Calculated properties

* Zr5VSb3 in P63/mcm: GGA-PBE volume 21.2 Å³ per atom
* NaSnN in P63mc: vdW-DF3-opt2 density 4.93 g/cm³, energy above competing phases 0 meV/atom